DFT results

phonons alone in r2SCAN, at 300 K run on SnTi2C MAX phase finished: electron mean free path λ at 300 K (r2SCAN) = 10.0 nm